DFT results

the hexagonal barium aluminum silicide BaAlSi (11-20) surface (P-6m2) (4.3-Å-thick slab) was studied in r2SCAN, where its work function φ equals 3.03 eV.
orthorhombic titanium monosilicide (TiSi) (Cmmm) was studied in PET-OMat-S (machine-learned potential), where its V/N equals 14.6 Å³/atom.
Within HSE06, the trigonal ordered Ga0.5Al0.5As0.5Sb0.5 (11-20) surface (P3m1) (4.2-Å-thick slab) is found to have a calculated minimum direct energy gap of 2.295 eV.
The (010) surface of marcasite FeTe2 (Pnnm) (18.5 Å film) was studied in PBE (remark: doubtful), where its work function φ equals 4.58 eV.
Within PBEsol, the tetragonal ordered CdS0.5Se0.5 (110) surface (P4/mmm) (8.3-Å-thick slab) is found to have a DOS near E_F (about ±0.2 eV) of 0.139 states/eV per atom.
Within PET-OMat-S (machine-learned potential), monoclinic GaAl5PSb5 (Pm) is found to have a bulk modulus K of 51 GPa.
Within PBEsol, a Te-on-S substitution in cubic platinum tin sulfide PtSnS (P213) (site fraction 1/8) is found to have a lattice constant a of 6.165 Å, a mean dopant-site bond length (CN = 4) of 2.637 Å and a ΔV_atom/V_atom of 2.721 %.
Li substituting for Mg in MgO (F-43m) (1 in 16) was studied in PBE, where its net spin magnetisation per cell equals 0.999 μB and its maximum local spin moment equals 0.148 μB.
Within MACE-MPA-0+D3(BJ) (machine-learned potential), Ti4Co4Sb3As (P-43m) is found to have a bulk modulus K of 192 GPa.
Within PBEsol, the tetragonal yttrium scandium indium nitride YSc2InN4 (100) surface (I-4m2) (4.6-Å-thick slab) is found to have an ionisation energy of 3.60 eV.
Within PBEsol, the neutral F vacancy (site 2 of 3) in rhombohedral ordered Na0.6K0.4F (R-3m) (30-atom supercell) (remark: doubtful) is found to have a net spin magnetisation per cell of 0.125 μB and a maximum local spin moment of 0.003 μB.
Within SCAN, rhombohedral ordered AlP0.5Sb0.125As0.375 (R3m) (remark: doubtful: it includes the strain energy of another functional's geometry) is found to have a formation energy referenced to the R3m phases of Al2PAs and Al2PSb of 10.28 meV atom⁻¹.